First-principles data

Calculations on As_Se in Ga2TeSe4 in I4/m, #87 with HSE yield a donor level (+1/0) above E_v of 0.18 eV, a donor level (+1/0) below E_c of 2.02 eV, an acceptor level (0/-1) above E_v of 0.45 eV and an acceptor level (0/-1) below E_c of 1.75 eV.
With r²SCAN with HSE06 band edges, we obtain for Li_Hg in ZnHgS2 in P-4m2, #115 a transition level (+1/-1) above E_v of 0.15 eV and a transition level (+1/-1) below E_c of 1.39 eV.